Calculated properties

* dissociation of adsorbed HCHO into adsorbed HCO and H on Ru(0001) at an EtCp precoverage of 1.9 nm⁻², 1.59 nm² of surface per periodic cell: rev-vdW-DF2 (remark: this method missed its lab check on clean surfaces' barriers; an adsorbed state may be short-lived) E_TS − E(separately adsorbed products) 0.40 eV
* hydroxylated monoclinic ZrO2(-111), with 4.5 bridging OH per nm², surface O atom (bonded to H and Zr, and to Al of the adsorbate; 0.9 Å above the adsorbate-free surface's top heavy atom) beside intact adsorbed AlEt3, coverage 0.75 per nm²: PBEsol ΔSCF on r2SCAN+rVV10 geometries (remark: its lab check passed, but had no case like this; a bond of the surface opens) binding energy E_b of the oxygen 1s level with respect to the vacuum level of the surface without adsorbates (calibrated to one measured line) 536.47 eV, O 1s binding energy shift relative to the substrate peak 1.64 eV
* cubic AlNi (Pm-3m, no. 221), atomic C adsorbate on the (110)-oriented surface, unreconstructed (5 4 -1), [1-11]-oriented steps, w = 10.5 Å, step-site C at 1 per 9.9 Å of step, coordination 1 Ni(edge) + 1 Ni(terrace) + 1 Al(edge) + 1 Al(terrace): PBEsol (remark: not checked against measurements) ΔE vs. lowest-energy terrace site 0.12 eV
* β-Si3N4 (P63/m, no. 176), point defect C_Si, total magnetization (μB): 1 for q = -1, 0 for q = -2: HISS (remark: one charge is never the lowest (negative U); such values missed their lab check) vertical photoionization energy for electron emission from charge state -2 3.95 eV, vertical emission energy for recombination of a valence band hole with the defect in charge state -2 2.67 eV, vertical photoionisation energy for hole release from charge state -1 6.59 eV
* aqueous cleavage of the Ti-N bond of Ti(OOH)(OH)2-NHTi(OH)3 (a cluster model of titanium nitride in peroxide) by H3PO4, 3 additional explicit waters, etchant concentration 1 mol/L, via initial coordination of the entering group to the metal: ωB97M-V/SMD//B3LYP-D4 (remark: this method missed its lab check; includes the metal's uptake of water; the metal may hold too few waters; forms with a further bridge, which can be much lower, were left out) E_el(reactant complex) − E_el(separated reactants) -140.7 kJ/mol, electronic energy of the first transition state (Ti-O bond formation) relative to the separated reactants -111.1 kJ/mol, E_el(intermediate) − E_el(separated reactants) with the bond intact and a new non-H2O ligand on the metal -132.2 kJ/mol, relative electronic energy of transition state 2 (Ti-N scission and H transfer, separated reactants as zero) -93.5 kJ/mol, electronic energy of the post-reaction complex with respect to the separated reactants -238.6 kJ/mol
* WN (Pm-3m), interstitial He, most stable site, He next to 6 N: r2SCAN He vibrational energy ħω (lowest of three modes, frozen host lattice) 88 meV, ħω_2 of He in the frozen host (ω_1 ≤ ω_2 ≤ ω_3) 88 meV, energy of the highest of the three local vibrational modes of He in a frozen host lattice 88 meV
* CH3OH* dissociation into CH3* and OH* on F-precovered Mo(321) (10.8 F/nm²), 1.11 nm² of surface per periodic cell: harmonic transition-state theory on RPBE//rev-vdW-DF2 (remark: a structure isn't fully relaxed; the reactant is unbound in this method, so this means little) lg(k_fwd/s⁻¹) at 200 °C 5.3, lg(k_fwd/s⁻¹) at 300 °C 7.2, lg(k_fwd/s⁻¹) at 400 °C 8.6
* the gas-phase abstraction Ru(cymene)(chd) + CH3 → Ru(cyclo[C(CH(CH3)2)CHCHC(CH2)CHCH])(chd) + CH4, chd: 1,3-cyclohexadiene, cymene: p-cymene: ωB97X-D3(BJ) 298 K reaction entropy at 1 bar -7.0 J/(mol K), ZPE contribution to the enthalpy of reaction 3.8 kJ/mol
* amorphous Ga-Zn-O with Ga:Zn = 2:1, Ga atom (with a share of the trapped electrons; neighbours O at 1.87, 1.94 and 1.95 Å; nearest metal Zn at 2.33 Å; 5.92 Å from the defect) at interstitial H (charge -1; as a hydroxyl; nearest metals Zn at 2.3 Å, Ga at 2.4 Å, Zn at 2.9 Å, Ga at 2.9 Å and Ga at 3.1 Å): r2SCAN (remark: such values missed their lab check; a learned potential made the glass; metals trap two of the electrons; includes a lasting rearrangement of the glass) ⁷¹Ga C_Q -25.1 MHz, electric-field-gradient (EFG) asymmetry η 0.17
* GaSb (F-43m) with Ge replacing 1.56% of the Sb atoms (2.7×10²⁰ cm⁻³), periodic doping, neutral charge state, lattice vectors held at pristine r2SCAN+rVV10 values, SOC off: LAK on r2SCAN geometries (remark: not checked against measurements) ε_v − ε_F for the undoped host with a jellium background at matched hole concentration 0.164 eV
* gas-phase dissociative electron attachment e⁻ + GeMe3(iPr) → GeMe3 + iPr⁻: CCSD(T)//ωB97X-D3(BJ) (remark: not checked against measurements) 0 K thermochemical threshold energy 3.48 eV
* clean (100) surface of Si0.5Ge0.5 with a p(2×2) arrangement of buckled dimers, one impact of a neutral 35 eV Ar atom, impact along the surface normal, aimed at 0.1 Å from the centre of the broadest gap between the top-lying atoms, b = 0.51 Å relative to Ge 2.9 Å below the top and b = 1.52 Å relative to Ge 4.3 Å below the top, slab at 0 K, at the peak of the force on the projectile: r2SCAN+rVV10 on r2SCAN geometries (remark: not checked against measurements; one trajectory, not a mean) potential energy with respect to the substrate at rest and the projectile at infinite separation 20.84 eV
* cubic CoSi (P213, no. 198), freestanding 1.77-nm-thick (111)-oriented thin film, Co-terminated upper face with the next Si layer 0.71 Å below the cut, dissimilar lower face, 28 atomic layers, I ∥ [10-1] at 300 K: PBEsol on rescaled r2SCAN geometries (remark: not checked against measurements; functionals differ widely on its moments) width-normalised ballistic conductance for a chemical potential shift of -0.2 eV 4.61 G₀/nm, width-normalised ballistic conductance for a chemical potential shift of -0.1 eV 3.66 G₀/nm, width-normalised ballistic conductance for a chemical potential shift of +0.1 eV 3.04 G₀/nm, width-normalised ballistic conductance for a chemical potential shift of +0.2 eV 3.32 G₀/nm
* CH3C(CH2)NH2/Pt(111): r2SCAN+rVV10//rev-vdW-DF2 (remark: the same calculation in rev-vdW-DF2 missed its lab check) binding energy to the surface (negative if bound) -2.43 eV, formation energy (gas-phase references: CH4, NH3, H2) 1.21 eV
* isolated slab with 8 metal-atom layers built from bulk ferroelectric Pca21 Hf0.5Zr0.5O2 in the (011) orientation, c as the polar axis, Hf and Zr alternating plane by plane, 3 O removed from each face of the 37 Å² slab cell with 2 F added for each one: PBEsol on r2SCAN+rVV10 geometries (remark: not checked against measurements) vacuum-level shift on going from the negatively to the positively polarised face -0.32 eV
* gas-phase reaction between SiHCl3 and atomic F yielding SiCl3 and HF by abstraction: r2SCAN-D4//ωB97X-D3(BJ) ΔH of reaction at 298 K -190.4 kJ/mol
* interstitial carbon in the subsurface region of TiN(100), 1.4 × 10¹⁴ C atoms/cm², most stable position in the 2.15–4.3 Å depth range: BEEF-vdW on rescaled rev-vdW-DF2 geometries (remark: the same calculation in rev-vdW-DF2 missed its lab check on pure metals; a host atom moved far off its site; reference state: run without spin, though it may be magnetic) ΔE vs. C(ads) 2.48 eV
* C_Si defect near the SiO2/4H-SiC interface, polar-face model 3, interface 2: SiO2 on C-face 4H-SiC(000-1), depth in SiC: 1.6 Å, nearest neighbors of site: 4 C: HISS (remark: one site in one model; one charge is only metastable; includes a wider rearrangement of the stack; the same calculation in HSE06 missed its lab check) ε(0/-2) − E_VBM, 4H-SiC 3.82 eV
* CaMgSi2O6 glass, reaction Si-O + NH3 → Si-NH2 + H-O of one molecule with one Si-O bond, single reaction site chosen for low E_product, 1.65 Å bond, first shell of attacked Si: 4 O, of leaving O: 1 Si and 2 Mg, θ at O = 113° and 125° relative to the bond: transition-state theory on r2SCAN+rVV10 (remark: not checked against measurements; a learned potential made the glass; other bonds change too; the search is unsure in glasses with a metal; includes the molecule's move from another atom, where it may react more easily; no tunnelling or back reaction) base-10 logarithm of the unimolecular rate constant in s⁻¹ for reaction of the pre-reactive complex at 400 °C -4.5, base-10 logarithm of the unimolecular rate constant in s⁻¹ for reaction of the pre-reactive complex at 900 °C 2.5
* wurtzite AlN (P63mc), O on N's site next to Si on Al's site, charge +1, spin 1/2, about Cs symmetry, nucleus: N with 1 Si at 1.78 Å and 3 Al at 1.92 to 1.95 Å, 1.78 Å from the atom with the most spin, mean of 2 alike: PBEsol on HSE06 geometries (remark: this charge is never the stable one) isotropic part of the nitrogen-14 hyperfine tensor 22.3 MHz, nitrogen-14 anisotropic hyperfine parameter (A∥ − a)/2 2.65 MHz, C_Q(¹⁴N) 0.98 MHz, atomic spin population (Voronoi partitioning) 0.059 electrons
* Si2CN4 (Aea2), Pd on C's site: DD-RSH-CAM ZPL position for hole capture by a center of charge -1 3.98 eV, Franck-Condon shift d_FC for capture of a hole by a center of charge -1 1.60 eV, emission maximum assuming radiative hole capture by a center of charge -1 2.38 eV, emission FWHM at 300 K for hole capture in charge state -1 0.79 eV
* bare GaAs(110) surface, surface Ga atom (bonded to 3 As, and to Si of the adsorbate; 0.2 Å below the adsorbate-free surface's top heavy atom) beside the adsorbed product of the step Si2Cl6 → SiCl3* + SiCl3* (SiCl3 = trichlorosilyl), at a coverage of 0.74/nm²: HSE06 ΔSCF on r2SCAN+rVV10 geometries (remark: its lab check passed, but had no case like this; the product may have lower forms) Ga 2p3/2 binding energy shift relative to the substrate peak 0.05 eV
* initially clean (1-102) facet of α-phase Al2O3 with HF adsorbed to a surface density of 8.2 × 10¹⁴ molecules/cm², simulation cell with a 1.22 nm² cross-section parallel to the surface: r2SCAN+rVV10 (remark: from a provisional projection) mean H-O ICOHP for added H bonded to 1 O -9.03 eV, ⟨ICOBI⟩(H–O), added H, CN_O = 1 0.74
* gas-phase ion-pair formation e⁻ + WCp(NO) → W(NO)⁺ + Cp⁻ + e⁻: CCSD(T)//ωB97X-D3(BJ) (remark: not checked against measurements; some of this molecule's thresholds have a large triples correction; a ground state's spin is unsure) 0 K thermochemical threshold energy 10.58 eV